Simulation summary

the reaction Si(CH3)(N(C(CH3)(NCH(CH3)2))(CH(CH3)2))* → iPr-amd* + SiCH3* on Cu(111), iPr-amd: N,N'-diisopropylacetamidinate | rev-vdW-DF2 | r(Si···N) of the scissile bond in the transition structure 2.67 angstrom | imaginary frequency of the transition state (magnitude, rigid slab) 107 cm⁻¹ | q_ads(TS), net Bader charge -0.05 e | ZPE correction to Ea,fwd -0.03 eV